crystal	method	transition-state Al–I bond length for the bond being broken [angstrom]	transition-state imaginary-mode wavenumber with immobile slab atoms, sign dropped [cm^-1]	net charge on the adsorbate at the saddle point (Bader partitioning) [e]	ZPE correction to the forward barrier [eV]
Al(CH₃CH(CH₂)CH₃)I2* → Al(CH₃CH(CH₂)CH₃)I* + I* on the Al/Sc-terminated Al₃Sc(111) surface	rev-vdW-DF2	3.13	24	-0.85	0.00